Calculated properties

compound & space group & theory & d$_{avg}$ (In site to first-shell neighbours) [angstrom] \\
\hline
monoclinic AlIn$_3$N$_2$As$_2$ & Cm & DFT-PBEsol & 2.335 \\
monoclinic In$_6$S$_2$Se$_2$Te$_5$ & C2/m & r2SCAN+D3(BJ) & 2.886 \\
In4N3P & Pm & DFT-r2SCAN & 2.205 \\
Na2In2OSe3 & C2 & DFT-r2SCAN & 2.083 \\